DFT results

| Formula | Case | Method | Remark | Result |
|---|---|---|---|---|
| Si$_{0.5}$Ge$_{0.5}$(100)-(2×1), with one F on each dimer atom | etch step (*Ge)(*GeF)(*Si)SiF + HF(g) → (*Ge)(*Si)SiF2 + *GeHF (HF breaking the Si-Ge dimer bond), initial bond lengths at one Si site: Si–F 1.59 Å, Si–Si 2.36 Å, Si–Ge 2.39 and 2.47 Å, cell area 1.22 nm² | transition-state theory on rev-vdW-DF2//r2SCAN+rVV10 | r2SCAN+rVV10 missed its lab check on barriers; one random arrangement of the alloy | log10 of the gas-surface reaction rate per open site in s⁻¹ at 1 Torr and 25 °C, gas phase as the initial state -10.6; log10 of the gas-surface reaction rate per open site in s⁻¹ at 1 Torr and 250 °C, gas phase as the initial state -4.7; log10 of the gas-surface reaction rate per open site in s⁻¹ at 1 Torr and 600 °C, gas phase as the initial state -1.5; base-10 logarithm of the forward rate constant in s⁻¹ at 25 °C, with the adsorbed state as the initial state -6.5; base-10 logarithm of the forward rate constant in s⁻¹ at 250 °C, with the adsorbed state as the initial state 1.8; base-10 logarithm of the forward rate constant in s⁻¹ at 600 °C, with the adsorbed state as the initial state 6.2 |
| NH$_{2}$/H-terminated AlN(10$\bar{1}$0), with one NH$_{2}$ per surface Al and one H per surface N | reaction N-AlMe(OiPr)* + H → N-Al(OiPr)(CH2)* + H2 (hydrogen abstraction by a radical; following N-H* + AlMe2(OiPr) → N-AlMe(OiPr)* + CH4; the grafted Al is bonded to one N and one NH2 of the surface), surface supercell of 0.93 nm² | transition-state theory on ωB97M-V//r2SCAN+rVV10 | not checked against measurements | common logarithm of the barrier-crossing frequency per free site, in s⁻¹, from the gas at 1 Torr and 100 °C 1.5; common logarithm of the barrier-crossing frequency per free site, in s⁻¹, from the gas at 1 Torr and 200 °C 2.2; common logarithm of the barrier-crossing frequency per free site, in s⁻¹, from the gas at 1 Torr and 300 °C 2.7; common logarithm of the barrier-crossing frequency per free site, in s⁻¹, from the gas at 1 Torr and 400 °C 3.1 |
| H-Si(100) surface (2×1, 1 H on each dimer atom) | etch step (*Si)2(*SiH)Si(CH3) + H2O(g) → (*Si)2Si(CH3)(OH) + *SiH2 (H2O breaking the Si-Si dimer bond), in-plane cell area of 1.18 nm² | transition-state theory on HSE06-D3(BJ)//r2SCAN+rVV10 with a ωB97M-V cluster correction | r2SCAN+rVV10 missed its lab check on barriers | log10 of the elementary-step rate per free surface site in s⁻¹ from the gas at p = 1 Torr and T = 25 °C -22.2; log10 of the elementary-step rate per free surface site in s⁻¹ from the gas at p = 1 Torr and T = 250 °C -11.8; log10 of the elementary-step rate per free surface site in s⁻¹ from the gas at p = 1 Torr and T = 600 °C -6.2; log10 of the forward rate constant (s⁻¹) at 25 °C, starting from the adsorbed reactant -15.9; log10 of the forward rate constant (s⁻¹) at 250 °C, starting from the adsorbed reactant -4.7 |
| β-Si3N4(0001) with 6.0 F and 6.0 NH per nm² | etch step (*N)2(*NH)SiF + H2O(g) → (*N)2SiF(OH)···*NH2 (H2O adding across the Si-N back bond (to *NH)), 1.50 nm² cell | transition-state theory on rev-vdW-DF2//r2SCAN+rVV10 | r2SCAN+rVV10 missed its lab check on barriers | log10 of the elementary-step rate per free surface site in s⁻¹ from the gas at p = 1 Torr and T = 25 °C -17.9; log10 of the elementary-step rate per free surface site in s⁻¹ from the gas at p = 1 Torr and T = 250 °C -9.5; log10 of the elementary-step rate per free surface site in s⁻¹ from the gas at p = 1 Torr and T = 600 °C -4.9; log10 of the forward rate constant (s⁻¹) at 25 °C, starting from the adsorbed reactant -14.2; log10 of the forward rate constant (s⁻¹) at 250 °C, starting from the adsorbed reactant -3.5; log10 of the forward rate constant (s⁻¹) at 600 °C, starting from the adsorbed reactant 2.2 |
| alpha-cristobalite SiO$_{2}$ (101) surface, single silanol coverage 4.9 /nm² | reaction O-SiMe3* + NH2 → O-SiMe2(CH2)* + NH3 (hydrogen abstraction by a radical; following O-H* + SiMe3(NMe2) → O-SiMe3* + HNMe2; the grafted Si is bonded to one O of the surface), surface supercell of 1.63 nm² | transition-state theory on HSE06-D3(BJ)//r2SCAN+rVV10 | not checked against measurements; depends on whether the radical takes a hydrogen bond | common logarithm of the barrier-crossing frequency per free site, in s⁻¹, from the gas at 1 Torr and 100 °C 0.4; common logarithm of the barrier-crossing frequency per free site, in s⁻¹, from the gas at 1 Torr and 200 °C 1.0; common logarithm of the barrier-crossing frequency per free site, in s⁻¹, from the gas at 1 Torr and 300 °C 1.4; common logarithm of the barrier-crossing frequency per free site, in s⁻¹, from the gas at 1 Torr and 400 °C 1.7; base-10 logarithm of the rate constant (s⁻¹) at 100 °C, with the adsorbed state as the initial state 5.5; base-10 logarithm of the rate constant (s⁻¹) at 200 °C, with the adsorbed state as the initial state 7.1 |
| H-terminated Ge(001)-(2×1) except at the reaction site | reaction H2O(g) → OH* + H* (dissociative adsorption) at the two atoms of one dimer (bare Ge and bare Ge), surface supercell of 2.56 nm² | transition-state theory on HSE06-D3(BJ)//r2SCAN+rVV10 with a ωB97M-V cluster correction | r2SCAN+rVV10 missed its lab check on barriers | common logarithm of the barrier-crossing frequency per free site, in s⁻¹, from the gas at 1 Torr and 300 °C 0.1; common logarithm of the barrier-crossing frequency per free site, in s⁻¹, from the gas at 1 Torr and 400 °C 0.4; common logarithm of the barrier-crossing frequency per free site, in s⁻¹, from the gas at 1 Torr and 500 °C 0.7; base-10 logarithm of the rate constant (s⁻¹) at 300 °C, with the adsorbed state as the initial state 5.1; base-10 logarithm of the rate constant (s⁻¹) at 400 °C, with the adsorbed state as the initial state 6.1; base-10 logarithm of the rate constant (s⁻¹) at 500 °C, with the adsorbed state as the initial state 6.9 |